Calculated properties

PBE run on Al2B3N5 (Cm), -4.5% biaxial strain in the (001) plane, other dimensions held finished: average nearest-neighbor distance = 1.527 Å, minimum first-shell coordination distance d_min of N = 1.445 Å, longest N–neighbour distance in the first coordination sphere = 1.475 Å
SevenNet-0 (machine-learned potential) run on Pb2SbVO6 (Amm2) finished: atomic volume = 14 Å³ per atom
rigid-ion Morse (force field) run on ordered Mg0.5Zn0.5O (No. 122), (100) in-plane biaxial strain of +1% finished: strain energy = 0.475 meV/atom, half-trace of the in-plane stress tensor (compression negative) = 0.624 GPa
r2SCAN run on AlIn3Sb2As2 (No. 5) finished: atomic volume = 30 Å³ per atom
PBE run on ordered MnTe0.75Se0.25 (No. 166) finished: me* = 0.25 m_0
MACE-MPA-0 (machine-learned potential) run on LuPdZnAl (F-43m) finished: G_VRH = 13.78 GPa, VRH-averaged elastic modulus E = 39.59 GPa, C11 = 120.4 GPa, C12 = 94.95 GPa, C44 = 14.55 GPa, νH = 0.436
MS2 run on ordered CuTe0.5Se0.5 (No. 187), (0001) in-plane biaxial strain of -3% finished: atomic volume = 18 Å³ per atom
WC run on SnCs2GeI6 (No. 123) (remark: doubtful: it includes the strain energy of another functional's geometry) finished: ΔHf = -1.2 eV/atom